Computed values

[DFT-HSE06] NiAs-type IrSn, P = 6 GPa: calculated band-gap energy = 0.00 eV
[revM06] C5H8Se3 (space group C2/c): calculated band-gap energy = 4.29 eV